Computed values

Q: What does PBEsol give for Sr2CoZnO2Se2 [P3m1] (-1% uniaxial strain along [11-20]) (remark: not the ground state)?
A: The lowest zone-centre optic mode frequency (negative when imaginary) is 57.10 cm-1.

Task: estimate the PBEsol result for Cd2Zn4Te5Se [Cm].
Answer: bulk modulus K 48 GPa

Q: What does r²SCAN give for W2MgCaO8 [I-4] (remark: doubtful)?
A: The effective mass of electrons is 2.38 m_e.

Task: estimate the PBEsol result for ordered Cd0.25Hg0.25Zn0.5Se [Amm2].
Answer: lowest zone-centre optic mode frequency (negative when imaginary) 24.66 cm-1, lattice thermal conductivity at room temperature, averaged over x, y and z 2.817 W/(m·K) and average lattice thermal conductivity of the isotopically pure crystal at room temperature 2.852 W/(m·K)

Task: estimate the PBEsol result for SrMgNiGa [R3m].
Answer: intrinsic resistivity at 300 K 20.6 μΩ-cm

Q: What does ωB97X give for Sr2SeF2 [I4/mmm] (in the Ba2SeF2 lattice)?
A: The calculated minimum direct energy gap is 7.185 eV.

Task: estimate the LDA result for InBPAs [P3m1].
Answer: bulk modulus K 89 GPa

Task: estimate the PBEsol result for ordered Mg0.8Zn0.2O [R-3m].
Answer: bulk modulus K 166 GPa

Task: estimate the PBEsol result for ordered In0.25Ga0.25Al0.5Sb0.75As0.25 [Cm].
Answer: formation energy -0.02 eV per atom

Task: estimate the SevenNet-l3i5 (machine-learned potential) result for Ga3InN3As [P3m1] (remark: without LO-TO splitting).
Answer: highest optical phonon frequency at Γ 519 cm-1

Q: What does PBEsol give for ZnAl4P4S [R3m]?
A: The effective mass of electrons is 0.35 m_e.

Task: estimate the PET-MAD-S 1.6 (machine-learned potential) result for 3R-AlCuO2 ((11-20) in-plane biaxial strain of -2%).
Answer: lattice thermal conductivity at room temperature, averaged over x, y and z 69.26 W/(m·K), lattice thermal conductivity perpendicular to the c axis at room temperature 60.40 W/(m·K), lattice thermal conductivity κ_L along c at room temperature 86.98 W/(m·K) and average lattice thermal conductivity of the isotopically pure crystal at room temperature 70.65 W/(m·K)
In the lab, unstrained AlCuO2 (delafossite, R-3m) shows a thermal conductivity of 3.5 W/(m K) (298 K, bulk material) and a thermal conductivity of 3.5 W/(m K) (298 K).

Q: What does HSE06+D3(BJ) give for ordered In0.5Ga0.5S0.25Te0.75 [P3m1]?
A: The mean atomic volume is 29.1 Å³ per atom.

Q: What does PBEsol give for SnPb2CaTe4 [P4/mmm] ((001) in-plane biaxial strain of -2.4%) (remark: without LO-TO splitting)?
A: The highest optical phonon frequency at Γ is 180 cm-1.

Q: What does r²SCAN give for Bi2Se3 [P2_1/m] ((100) in-plane biaxial strain of -3%)?
A: The distance from Bi to its farthest first-shell neighbor is 3.138 Å and the out-of-plane strain ε_⊥ for the (100) orientation is 3.279 %.

Q: What does PBEsol give for TiMo2Pt [Ama2] (remark: without LO-TO splitting)?
A: The highest optical phonon frequency at Γ is 330 cm-1.

Task: estimate the r²SCAN result for CsCl-type InPd.
Answer: e-ph coupling constant 0.485 and electron mean free path λ (300 K) 9.792 nm

Task: estimate the AK13 result for ordered Cd0.5Zn0.5S0.25Te0.5Se0.25 [Pm].
Answer: mean electronic dielectric constant ε_∞ 6.031 and zero-frequency electronic refractive index (directional average) 2.456

Q: What does vdW-DF-cx give for Cu7Ru [Fm-3m]?
A: The formation energy is 0.16 eV per atom.

Task: estimate the rVV10 result for CuCN2 [P2_1/c].
Answer: theoretical density 4.049 g/cm^3, mean nearest-neighbor separation 1.445 Å, unit-cell edge length a 5.145 Å, unit-cell edge length b 6.516 Å, cell length c 5.520 Å and conventional unit-cell parameter β 113.4 deg

Task: estimate the LDA result for ZnVBaF6 [P312].
Answer: maximum atom-resolved spin moment 2.517 Bohr magnetons

Task: estimate the mBJ result for B3NP2 [Imm2].
Answer: calculated bandgap energy 1.55 eV

Q: What does PBEsol give for In2NaI3 [Immm]?
A: The mean atomic volume is 37.5 Å³ per atom.

Q: What does HSE06 give for Zn3PdRh2 [P4/mmm]?
A: The bulk modulus K is 170 GPa.